When Na2Li6PtO6 (space group R-3) is calculated with DFT (r2SCAN), the volume per atom is 9.1 Å³ per atom.
We ran DFT-PBE on tetragonal BiSbO₃ (space group I4₁md) and found that its volume per atom is 18.9 Å³ per atom.
When Zn5Te3S2 (space group I-4m2) is calculated with DD-RSH-CAM with spin-orbit coupling, the computed lowest direct band-to-band transition energy minus band gap in DD-RSH-CAM is 0.00 eV.
When orthorhombic AgZnBS₃ (space group C222₁) is calculated with r2SCANh, the formation energy is -0.56 eV per atom.
We ran DFT (r2SCAN) on orthorhombic BaCo₂F₆ (space group Pmmn) and found that its magnetic moment is 0.00 μ_B/atom.
We ran harmonic phonons (PBEsol, with r2SCAN's Born charges) on trigonal CaMg₃Se₄ (space group P3m1) and found that its softest optical mode frequency at q = 0 in GGA-PBEsol (negative if unstable) is 19 1/cm, its ω_max(Γ) (PBEsol, no NAC) is 348 1/cm, its lowest phonon frequency at cell-doubling q-points (PBEsol, negative if imaginary) is 10 1/cm, its largest imaginary phonon frequency from PBEsol (shown as negative, 0 if none) is 0 1/cm, its maximum phonon frequency (PBEsol) is 354 1/cm and its ⟨ωph⟩ from PBEsol is 173 1/cm.
We ran DFT (r2SCAN) on monoclinic RbSnTaO₅ (space group P2₁/m) and found that its computed Eg^dir is 3.87 eV.
We ran hybrid DFT (HSE06) on FrBaF3 (space group Pnma) and found that its computed Eg^dir is 7.28 eV, its computed band gap with SOC is 7.12 eV, its mass per unit volume is 5.41 g/cm³ and its energy above the convex hull of competing phases is 31 meV per atom.
We ran DFT (r2SCAN) on tetragonal SrNiIrSb₂ (space group P4/nmm) and found that its volume per atom is 21.7 Å³ per atom.
We ran hybrid DFT (HSE06) on orthorhombic LiBaP₇ (space group Ama2) and found that its computed Eg^dir is 2.33 eV.
In experiments on Gd2O3 (C2/m), the formation enthalpy is -1819.6 kJ/mol, or -3.7718 eV/atom (monoclinic, 298 K). When monoclinic Gd2O3 (space group C2/m) is calculated with hybrid DFT (HSE06), the formation energy is -3.52 eV per atom.
When cubic GdAu₃ (space group Pm3̄m) is calculated with DFT (r2SCAN), the volume per atom is 20.7 Å³ per atom.